{"formula": "V₂Mo₂O₁₁", "sg": "R3̄m", "xc": "r2SCAN", "electronic permittivity by r2SCAN": 7.39}